DFT results

Task: estimate the PBEsol on HSE06 geometries result for the Si_Ga–Vac_Ga pair in cubic GaP (charge 0, spin 1, about Cs symmetry, nucleus: P with 1 Si at 2.23 Å and 2 Ga at 2.38 Å, 3.69 Å from the atom with the most spin) (remark: rough, as it's sensitive to the k-mesh; the isotropic part lacks core polarization; in a test radical the isotropic part was over 25% off the all-electron value).
Answer: ³¹P isotropic hyperfine interaction a_iso 51.0 MHz and b(³¹P) (A∥ = a + 2b) 11.6 MHz